First-principles data

r²SCAN run on TiSi2 (titanium disilicide) (Fddd), dissolved Pt, element-rich limits at μi = μi(pure element) or where a vacancy formation energy reaches zero, other compounds neglected (remark: this method missed its lab check; this route is in doubt) finished: equilibrium Ea for Si-vacancy-assisted diffusion from the ground-state site, Ti-rich = 1.90 eV, activation energy for Si-vacancy-mediated diffusion at equilibrium under Si-rich conditions, referenced to the most stable site = 3.64 eV
PBEsol on r2SCAN geometries run on TaSi2 (tantalum disilicide) (P6222), dissolved Ni, element-rich limits at μi = μi(pure element) or where a vacancy formation energy reaches zero, other compounds neglected (remark: the same calculation in r2SCAN missed its lab check) finished: equilibrium Ea for Si-vacancy-assisted diffusion from the ground-state site, Ta-rich = 2.67 eV, activation energy for Si-vacancy-mediated diffusion at equilibrium under Si-rich conditions, referenced to the most stable site = 3.69 eV